* Hf5Co4Cu (space group #123): r²SCAN nearest-neighbour bond length d(Hf–Co) 2.74 angstrom, nearest-neighbour bond length d(Hf–Cu) 2.79 angstrom
* Rb3KCu2F9 (space group #164): r²SCAN nearest-neighbour bond length d(Cu–F) 1.90 angstrom, nearest-neighbour bond length d(K–F) 2.47 angstrom, nearest-neighbour bond length d(Rb–F) 2.90 angstrom
* Na9Sn4 (space group P63/mmc): r²SCAN shortest Sn–Sn bond length 2.81 angstrom, nearest-neighbour bond length d(Na–Sn) 3.14 angstrom, shortest Na–Na bond length 3.19 angstrom
* TaRuZn (space group #63): r²SCAN shortest Zn–Zn bond length 2.51 angstrom, nearest-neighbour bond length d(Ru–Zn) 2.61 angstrom, nearest-neighbour bond length d(Ta–Ru) 2.62 angstrom